SiOCH, modeled as methylated amorphous SiO2 with 2.8 Si-CH3 and 1.4 OH per nm², tricarbonyl(trimethylenemethane)ruthenium adsorbed on a full inhibitor layer of acetic acid (bound by AcOH + OH* → C2H3O2* + H2O; 0.7 per nm²), 1.45 nm² supercell, gas pressure 10 Pa by transition-state theory on ωB97M-V//r2SCAN+rVV10 (remark: not checked against measurements; one patch of a glass that a learned potential made; the slab may have a lower form; with estimated vibrations) → log10 of the fractional coverage of physisorbed or chemisorbed intact molecules in equilibrium with the gas at 250 °C, not counting reactions -9.1